DFT results

The (10-10) surface of rhombohedral Ni3Se2 [R32] (5.1 Å film) was studied in r2SCAN, where its density of states within about 0.2 eV of the Fermi level equals 0.864 states/eV per atom.
The neutral v_{Mg} defect in magnesium cadmium zinc telluride MgCd₂ZnTe₄ [Pmm2] (32-atom supercell) was studied in r2SCAN+rVV10 (remark: doubtful: the moment doesn't fit the electron count, so bands are partly filled on this k-mesh), where its net spin moment of the cell equals 0.889 μB and its largest spin moment on one atom equals 0.119 μB.
the tantalum titanium vanadium carbide Ta₃Ti₂VC₆ [P-1] was studied in rMS-RPBEl, where its density of states within about 0.4 eV of the Fermi level equals 0.346 states/eV per atom.
Within r2SCAN+rVV10, a neutral Ni vacancy in NiIn5 [I4/mcm] (24-atom cell, In-rich) is found to have a defect formation energy of 0.34 eV.